Calculated properties

When an O atom (of a hydroxyl; neighbours Zn at 1.98 Å (which has 4 O), Zn at 2.05 Å (4 O), Zn at 2.08 Å (4 O); H at 0.997 Å; 1.0 Å from the defect) at interstitial H (charge +1; as a hydroxyl; nearest metals Zn at 2.4 Å, Zn at 2.4 Å, Zn at 2.5 Å, Ga at 2.6 Å and Zn at 2.6 Å) in amorphous In-Ga-Zn oxide (In:Ga:Zn = 1:3:6) (1 eV broadening, energy scale calibrated to ZnO's measured peak) is calculated with r²SCAN with half a core hole (remark: not checked against measurements; a learned potential made the glass), the X-ray absorption cross-section σ at O K-edge peak 1 of 4 is 0.84 Mb, the σ$_{abs}$ at O K-edge peak 2 of 4 is 1.22 Mb, the O K-edge absorption cross section at the 3rd of 4 peaks is 1.04 Mb and the maximum cross-section of the 4th of 4 peaks in the O K-edge absorption spectrum is 0.60 Mb.